Within r2SCAN+rVV10, Fm-3m Au(111) on Pnma Ca2Si(001), fit 4 is found to have a shortest nearest-neighbor distance across the interface of 2.44 angstrom and an interfacial dipole shift of 2.58 eV.
Fm-3m Ag(100) on Cc Cu2SiSe3(010) was studied in r2SCAN+rVV10, where its shortest nearest-neighbor distance across the interface equals 2.50 angstrom and its interfacial dipole shift equals -0.516 eV.
I4/mmm ZrH2(101) on F-43m AlAs(110) was studied in r2SCAN+rVV10, where its shortest nearest-neighbor distance across the interface equals 2.06 angstrom and its interfacial dipole shift equals -0.499 eV.
a film of Pt(110) (Fm-3m) on Y2O3(110) (Ia-3) was studied in r2SCAN+rVV10, where its shortest nearest-neighbor distance across the interface equals 2.03 angstrom and its interfacial dipole shift equals 2.94 eV.
a film of Ta2N(0001) (P-31m) on WS2(0001) (P63/mmc) was studied in r2SCAN+rVV10, where its shortest nearest-neighbor distance across the interface equals 2.47 angstrom and its interfacial dipole shift equals 0.318 eV.
a film of LaS(100) (Fm-3m) on Cu2WS4(001) (I-42m) was studied in r2SCAN+rVV10, where its shortest nearest-neighbor distance across the interface equals 2.85 angstrom and its interfacial dipole shift equals -2.39 eV.
a film of Nb3Ge(111) (Pm-3n) on Bi2Te3(0001) (R-3m) was studied in r2SCAN+rVV10, where its shortest nearest-neighbor distance across the interface equals 2.85 angstrom and its interfacial dipole shift equals -0.585 eV.
Within r2SCAN+rVV10, P63/mmc Dy(0001) on P3121 BiPO4(10-10) is found to have a shortest nearest-neighbor distance across the interface of 2.18 angstrom.
a film of Mo2GaC(0001) (P63/mmc) on Zn2PN3(100) (Cmc21) was studied in r2SCAN+rVV10, where its shortest nearest-neighbor distance across the interface equals 2.19 angstrom and its interfacial dipole shift equals 0.902 eV.
Within r2SCAN+rVV10, a film of Mo2N(001) (I41/amd) on Ba3V2O8(0001) (R-3m) is found to have a shortest nearest-neighbor distance across the interface of 2.17 angstrom and an interfacial dipole shift of 3.22 eV.
Within r2SCAN+rVV10, Pm-3m YB6(111) on P-3m1 BaMg2As2(0001) is found to have a shortest nearest-neighbor distance across the interface of 2.30 angstrom and an interfacial dipole shift of 0.848 eV.
a film of SrAg5(0001) (P6/mmm) on BAs(111)B (F-43m) was studied in r2SCAN+rVV10, where its shortest nearest-neighbor distance across the interface equals 2.82 angstrom.
Im-3m Mo(100) on Pmn21 Cu2MgSiS4(110) was studied in r2SCAN+rVV10, where its shortest nearest-neighbor distance across the interface equals 2.38 angstrom and its interfacial dipole shift equals -0.269 eV.
Within r2SCAN+rVV10, P63/mmc Mg(10-10) on Pca21 HfO2(100), fit 2 is found to have a shortest nearest-neighbor distance across the interface of 1.98 angstrom and an interfacial dipole shift of -0.117 eV.
a film of ScPt3(111) (Pm-3m) on AlAsO4(0001) (P3121) was studied in r2SCAN+rVV10, where its shortest nearest-neighbor distance across the interface equals 1.99 angstrom and its interfacial dipole shift equals 0.0908 eV.
Within r2SCAN+rVV10, a film of V3B2(100) (P4/mbm) on ZnSnF6(01-12) (R-3) is found to have a shortest nearest-neighbor distance across the interface of 1.94 angstrom and an interfacial dipole shift of -2.31 eV.